DFT results

We ran r²SCAN+rVV10 on CaTiO$_{3}$ in the perovskite structure with 2 Bi and 2 Sc substituting for Ca and Ti, respectively, per 8 f.u. (one quasirandom arrangement, vanishing stress tensor, sp. gr. P1, pseudocubic directions labeled so that a ≤ b ≤ c) (remark: not checked against measurements; the perovskite cell's tilts and polarity may come from its cation order) and found that its average M–X–M angle between connected octahedra is 152.4 degrees and its maximum lattice angle deviation from 90° is 1.0 degrees.
When perovskite CaTiO3 with 4 Na for Ca and 4 Nb for Ti in 8 formula units (one quasi-random cell, stress-free, space group P1, pseudocubic axes a ≤ b ≤ c) is calculated with r²SCAN+rVV10 (remark: not checked against measurements; the perovskite cell's tilts and polarity may come from its cation order), the average M–X–M angle between connected octahedra is 154.3 degrees and the maximum lattice angle deviation from 90° is 1.0 degrees.
We ran DFT-PBEsol on CaTiO$_{3}$ in the perovskite structure with 1 Sr and 1 Zr substituting for Ca and Ti, respectively, per 8 f.u. (one quasirandom arrangement, vanishing stress tensor, sp. gr. P1, pseudocubic directions labeled so that a ≤ b ≤ c) (remark: not checked against measurements; the perovskite cell's tilts and polarity may come from its cation order) and found that its average M–X–M angle between connected octahedra is 153.8 degrees and its maximum lattice angle deviation from 90° is 1.0 degrees.